First-principles data

Calculations on the (010) surface of Ba2Si3Ge (Imm2) (9.4 Å film) with PBE+D3 yield a calculated energy gap of 0.0 eV. With r²SCAN, we obtain for HfSe2 (#194) (remark: doubtful) a density of electronic states g(E) within roughly 0.2 eV on either side of the Fermi level of 0.070 states/eV per atom. Calculations on BiSbSeTe2 (#10) with PET-OMat-S+D3(BJ) (machine-learned potential) yield a frequency of the lowest Γ-point optical mode (negative values denote imaginary frequencies) of 43.88 cm-1. With PBEsol, we obtain for a neutral germanium-on-tin antisite defect (Ge_Sn) (site 2 of 2) in SnGe3 (#156) (32-atom cell, Sn-rich) a defect formation energy of -0.1 eV. Calculations on a (11-20)-oriented LiNbO3-type TaLiO3 surface (10.3 Å film) with rVV10 (remark: doubtful: it includes the strain energy of another functional's geometry) yield a surface formation energy of 1.5 J m-2. With r²SCAN, we obtain for a neutral vacancy on the tellurium sublattice (V_Te) (site 2 of 4) in Cd3SeTe2 (#156) (36-atom cell) a calculated maximum gap around the Fermi energy of 0.903 eV and a calculated gap between the highest occupied and lowest unoccupied levels of 0.903 eV. With PBE, we obtain for Ni2GeSi (Pmn21) a volume of 13 Å^3/atom. Calculations on W2Ta2GeSi7 (#8) with r²SCAN yield a density of electronic states g(E) within roughly 0.4 eV on either side of the Fermi level of 0.221 states/eV per atom. Calculations on hydrogen at the carbon position (H_C) in Nb4CN3 (#35) (1 in 4) with LDA yield a ΔE_sub of 1.7 eV. With PBE, we obtain for Zn4Li4AsP3 (#215) (remark: doubtful) a direction-averaged optical dielectric constant of 10.56 and a n_avg (long-wavelength limit, mean over directions) of 3.250. With r²SCAN, we obtain for Zn2InYSi2N6 (#1) a crystal density of 5.425 g/cm3, an average nearest-neighbor distance of 1.854 angstrom, a cell parameter a of 5.115 angstrom, a cell length b of 5.713 angstrom, a lattice parameter c of 5.722 angstrom and an Y–neighbour distance averaged over the 5 closest atoms of 2.383 angstrom. With PBEsol, we obtain for CdPbSSe (R3m) a calculated maximum gap around the Fermi energy of 0.495 eV and a calculated gap between the highest occupied and lowest unoccupied levels of 0.495 eV.